{"compound": "PdPt3Te4 (palladium platinum telluride)", "space_group": "C2/m, monoclinic", "method": "DFT-PBEsol", "mean bond length at the Pd site for 8-fold coordination [Å]": 2.799, "mean bond length at the Pt site for 8-fold coordination [Å]": 2.793}
{"compound": "Sc3Co6CdIn2 intermetallic", "space_group": "C2/m, monoclinic", "method": "hybrid DFT (HSE06)", "formation energy per atom [eV atom⁻¹]": 0.09}
{"compound": "Bi3FeO (bismuth iron oxide)", "space_group": "Pm-3m, cubic", "method": "DFT-PBEsol", "remark": "not the ground state", "density of states within about 0.2 eV of the Fermi energy [states/eV per atom]": 1.401, "maximum spin magnetic moment on a single atom [μ_B]": 3.065}
{"compound": "RuRhGa2 intermetallic", "space_group": "P4/mmm, tetragonal", "method": "hybrid DFT (HSE06)", "remark": "without LO-TO splitting", "highest Γ-point phonon frequency [cm⁻¹]": 261}
{"compound": "SbCrO3", "space_group": "R3c, rhombohedral", "method": "DFT-PBEsol", "average volume per atom [Å³ per atom]": 11.7}
{"compound": "LiSr2CuO4 (lithium strontium copper oxide)", "space_group": "P4/mmm, tetragonal", "method": "HSE03+SOC", "calculated Eg [eV]": 1.63}
{"compound": "Mo4Pt intermetallic", "space_group": "R-3m, rhombohedral", "method": "DFT (r2SCAN)", "ρab (phonon-limited, 300 K) [uOhm cm]": 30.63, "phonon resistivity ρph parallel to c at T = 300 K [uOhm cm]": 21.68, "e-ph coupling constant": 0.537, "mean free path of electrons at 300 K [nm]": 4.391}
{"compound": "alpha-VIr", "space_group": "Cmmm", "method": "PBEsol+SOC", "density of states within about 0.2 eV of the Fermi energy [states/eV per atom]": 0.699}
{"compound": "TiRuAl4 intermetallic", "space_group": "Cmmm, orthorhombic", "method": "hybrid DFT (HSE06)", "density of states within about 0.2 eV of the Fermi energy [states/eV per atom]": 0.228}
{"compound": "YRh2B2", "space_group": "Fddd", "system": "on the lattice of CaRh2B2", "method": "DFT-PBEsol", "density of states within about 0.2 eV of the Fermi energy [states/eV per atom]": 0.444}
{"compound": "InSi2HS", "space_group": "P3m1, trigonal", "method": "rev-vdW-DF2", "calculated smallest direct gap [eV]": 1.611}
{"compound": "YIn2GaO6 (yttrium indium gallium oxide)", "space_group": "P-6m2, hexagonal", "method": "DFT (r2SCAN)", "minimum optical phonon frequency ω_min at the Γ point (imaginary modes negative) [cm⁻¹]": -49.36}
{"compound": "Y2TeS", "space_group": "R3m, rhombohedral", "method": "DFT-PBEsol", "elastic tensor component C33 [GPa]": 146.8, "elastic tensor component C44 [GPa]": 69.50, "Hill-averaged Poisson ratio": 0.250, "longitudinal sound speed in the polycrystalline material [km/s]": 5.068, "transverse acoustic velocity vT in polycrystalline form [km/s]": 2.926, "Debye temperature (elastic) [K]": 335.5}
{"compound": "CsAuS (cesium gold sulfide)", "space_group": "Cmcm, orthorhombic", "method": "DFT-PBEsol", "formation energy per atom [eV atom⁻¹]": -0.77}
{"compound": "Ga4AlAs5", "space_group": "I-4", "method": "hybrid DFT (HSE06)", "calculated Eg [eV]": 1.66, "lab value": "Al0.2Ga0.8As (alloy, F-43m): band gap 1.76 eV (film, low temperature, -400 mV bias, photocurrent onset)"}
{"compound": "rhombohedral perovskite BiAlO3", "system": "+6.75% [1-100]/[11-20] shear strain", "method": "DFT (r2SCAN)", "E(ε) − E(0) [meV per atom]": 15.80, "shear stress component [GPa]": 6.703}
{"compound": "NiPdAg4 intermetallic", "space_group": "Pmmm, orthorhombic", "system": "with the lattice vectors of PtPdAg4", "method": "DFT (r2SCAN)", "minimum optical phonon frequency ω_min at the Γ point (imaginary modes negative) [cm⁻¹]": 42.67}
{"compound": "Rh3Cu2In", "space_group": "P4/mmm", "system": "on the lattice of Rh3Zn2In", "method": "hybrid DFT (HSE06)", "calculated Eg [eV]": 0.00}
{"compound": "Sn2Y2Cu2As3P", "space_group": "Cm, monoclinic", "method": "DFT-PBEsol", "average volume per atom [Å³ per atom]": 22.0}
{"compound": "Ir3InAl2", "space_group": "P4/mmm", "method": "optB88-vdW", "average volume per atom [Å³ per atom]": 15.0}
{"compound": "CaZrIr2Al", "space_group": "I-4m2", "method": "SOGGA11", "formation energy per atom [eV atom⁻¹]": -0.85}
{"compound": "CaAs2 (calcium arsenide)", "space_group": "C2/m, monoclinic", "method": "rSCAN", "remark": "doubtful: it includes the strain energy of another functional's geometry", "formation energy per atom [eV atom⁻¹]": -0.74}
{"compound": "CsScTe2 (cesium scandium telluride)", "space_group": "P63/mmc, hexagonal", "method": "HSEsol", "Debye temperature (elastic) [K]": 197.7}
{"compound": "InPS3Se", "space_group": "P1, triclinic", "system": "uniaxial ε_[001] = +3%, ε⊥ = 0", "method": "GW (G0W0 from HSE06)", "calculated smallest direct gap [eV]": 3.992}
{"compound": "Ta2PtPd", "space_group": "Cmmm", "system": "+0.5% biaxial strain in the (001) plane", "method": "PET-OMat-S (machine-learned potential)", "average volume per atom [Å³ per atom]": 16.5}
{"compound": "SrSnS2 (strontium tin sulfide)", "space_group": "R-3m, rhombohedral", "system": "with the lattice vectors of SrPbS2", "method": "DFT (r2SCAN)", "calculated smallest direct gap [eV]": 1.626}
{"compound": "Nb3Zn intermetallic", "space_group": "Pm-3m, cubic", "method": "SCAN", "remark": "doubtful", "Fermi velocity averaged over the Fermi surface [10⁵ m/s]": 3.360}
{"compound": "Mg2CdZnSe4 (magnesium cadmium zinc selenide)", "space_group": "Amm2, orthorhombic", "method": "DFT (r2SCAN)", "density [g/cm^3]": 4.330, "average nearest-neighbor distance [Å]": 2.524, "lattice constant a [Å]": 4.186, "lattice parameter b [Å]": 8.406, "unit-cell edge length c [Å]": 11.82, "mean bond length between the Se site and its 4 nearest neighbours [Å]": 2.567}
{"compound": "MgHfPtZn intermetallic", "space_group": "F-43m, cubic", "system": "(001) biaxial strain, ε = +1.5%", "method": "optB86b-vdW", "average volume per atom [Å³ per atom]": 17.0}
{"compound": "SrAl2TeSe3", "space_group": "Aem2", "method": "DFT-PBEsol", "one-third of the trace of the high-frequency dielectric tensor": 6.257, "long-wavelength refractive index n∞ averaged over polarisation directions": 2.502}
{"compound": "In2At3", "space_group": "I41/amd, tetragonal", "method": "vdW-DF-cx", "remark": "doubtful: the k-mesh, or the interpolation on it, may be too coarse", "density of states within about 0.2 eV of the Fermi energy [states/eV per atom]": 0.174}
{"compound": "MgSc2SiN4", "space_group": "I-42m", "method": "HISS", "calculated smallest direct gap [eV]": 4.711}